DFT results

Crystal	Space group	System	Functional	Remark	Isotropic ³¹P hyperfine coupling a [MHz]	Axial ³¹P hyperfine coupling b (A∥ = a + 2b) [MHz]
zinc-blende InP	F-43m	In on P's site, charge +3, spin 1/2, about Cs symmetry, nucleus: P with 4 In at 2.49 to 2.57 Å, 4.51 Å from the atom with the most spin, mean of 2 alike	HSE06	this charge is never the stable one; the isotropic part lacks core polarization	32.6	16.6
GaN	-	Mn_Ga–P_N, charge +2, spin 1, about C3v symmetry, nucleus: P with 1 Mn at 2.16 Å and 3 Ga at 2.27 Å, part of the defect, 2.16 Å from the atom with the most spin	DD-PBE0 on HSE06 geometries	the isotropic part lacks core polarization	-38.1	-19.9